- unsupported (010) nanosheet comprising 6 cationic layers of orthorhombic Pca21-Hf0.5Zr0.5O2, polar axis c, Hf and Zr in alternate planes, 2×1 cell, bare, doped with 2 Y for Hf and 1 O vacancy per 53 Å² cell, dopants in the outermost cation layer: r2SCAN+rVV10 (remark: not checked against measurements) ⟨ECoN⟩ of Y 5.0, average bond length d_avg at the Y site 2.194 Å, average Bader charge of Y 2.18 e, shortest interatomic distance d(Y–Y) 3.54 Å, min. V_O–Y spacing 2.10 Å, mean bond-vector change far from the dopant atoms 0.01 Å